First-principles data

1. InAlSe2, sheet: HSE06@PBE (remark: doubtful) ionization energy 6.7 eV
2. HfTiS2Se2 in Pm, sheet, 1 layer: PBE+D3(BJ) work function 5.4 eV
3. trigonal YScInN3 in P3m1, trigonal, Y(In)[0] center, 24-atom supercell: DFT-LDA computed widest band gap in the vicinity of the Fermi level 0.846 eV, computed gap between the highest occupied and lowest unoccupied levels 0.846 eV
4. orthorhombic Ga2S3 (digallium trisulfide) in Imm2, orthorhombic, (100)-oriented surface, 9.1-Å-thick slab: MACE-MPA-0 (machine-learned potential) specific surface energy 0.3 J m-2